First-principles data

## CsAu$_2$P in Cmcm
MACE-MPA-0 (machine-learned potential) results
polycrystalline shear modulus in the Voigt-Reuss-Hill approximation: 10.24 GPa
VRH-averaged elastic modulus E: 27.42 GPa
Voigt-Reuss-Hill Poisson ratio ν$_{VRH}$: 0.339
v$_L$ (polycrystal): 2.458 km s⁻¹
transverse sound velocity v$_t$ of the polycrystalline aggregate: 1.212 km s⁻¹
θ$_D$ from the mean sound velocity: 126.0 K

## Zr6InAl in Pm-3, Ge substituting for Al, 1 in 4
r2SCAN meta-GGA results
energy of substitution: -0.41 eV

## CaTlInPbBr6 in R3
DFT-LDA results
remark: doubtful: it includes the strain energy of another functional's geometry
energy of mixing ΔE$_{mix}$ (reference states: CaIn$_2$PbBr$_6$ and CaTl$_2$PbBr$_6$, both in space group R3): -0.262 meV/atom

## La$_2$RuAlO$_6$ (11-20) surface in R-3, film thickness 8.3 Å
r2SCAN meta-GGA results
E$_{vac}$ − E$_{CBM}$: 3.89 eV